Calculations on an O atom (bonded to 2 In and 1 Zn; 3.38 Å from the defect) at an O vacancy (charge 0; the missing O was bonded to 1 In, 1 Ga and 1 Zn; nearest metals In at 1.8 Å, Zn at 1.9 Å, Ga at 2.3 Å, In at 2.9 Å and In at 3.5 Å) in amorphous InGaZnO4 with r²SCAN (remark: such values missed their lab check; a learned potential made the glass) yield an oxygen-17 quadrupolar coupling C_Q of 5.17 MHz and an electric-field-gradient (EFG) asymmetry η of 0.19.